Calculated properties

| compound | space group | system | method | result |
|---|---|---|---|---|
| trigonal VWHfC3 | P-3m1, No. 164 | ordered P-3m1 structure with 33% unlike-atom pairs | DFT-PBE | density of states N(E) averaged over approximately EF ± 0.4 eV 0.465 states/eV per atom; maximum zone-centre vibrational frequency of the computational cell 679.0 cm-1; energy relative to the P3m1 ordering 4.798 meV/atom |
| trigonal CrNbW2N4 | P3m1, No. 156 | +2% (0001) biaxial strain, out-of-plane dimension fixed | DFT (r2SCAN) | density of states N(E) averaged over approximately EF ± 0.4 eV 0.504 states/eV per atom; elastic strain energy 19.77 meV/atom; average of the two in-plane principal stresses (tension taken as positive) 15.29 GPa |
| cubic Ru2Mg3 | P4132, No. 213 | - | DFT-PBE | density of states N(E) averaged over approximately EF ± 0.4 eV 0.527 states/eV per atom |
| MgZn | P63/mmc | -1% biaxial strain in the (0001) plane | DFT-PBEsol | density of states N(E) averaged over approximately EF ± 0.4 eV 0.320 states/eV per atom; average of the two in-plane principal stresses (tension taken as positive) -1.090 GPa |
| Sc4Co7Ge6 | Im-3m | +1.6% uniaxial strain along [111] | DFT (LDA) | density of states N(E) averaged over approximately EF ± 0.4 eV 0.597 states/eV per atom; elastic strain energy 2.901 meV/atom; uniaxial stress (tension positive) 4.321 GPa |
| HfNb5CN5 | P4mm | - | DFT (r2SCAN) | density of states N(E) averaged over approximately EF ± 0.4 eV 0.421 states/eV per atom |
| Re4SeTe7 | P3m1 | - | DFT (LDA) | density of states N(E) averaged over approximately EF ± 0.4 eV 0.809 states/eV per atom |
| rhombohedral CrMo2N3 | R-3c, No. 167 | - | DFT-PBEsol | density of states N(E) averaged over approximately EF ± 0.4 eV 0.634 states/eV per atom; energy relative to the R-3 ordering 13.21 meV/atom |